First-principles data

| Compound | Case | Functional | Remark | Minimum Mo–Mo bond length [Å] | Largest bond length d(Mo–Mo) [Å] | Interatomic distance of the Mo-Cl bond (substrate to adsorbate) [Å] | Interatomic distance of the Mo-Hf bond (substrate to adsorbate) [Å] |
|---|---|---|---|---|---|---|---|
| bare Mo(110) | surface Mo atom (bonded to 10 Mo, and to Cl and Hf of the adsorbate; 0.1 Å above the adsorbate-free surface's top heavy atom; one of 3 alike) beside the adsorbed product of the step HfCl4 → HfCl3* + Cl*, coverage 0.89 per nm² | r2SCAN+rVV10 | the product may have lower forms | 2.67 | 3.21 | 2.57 | 3.05 |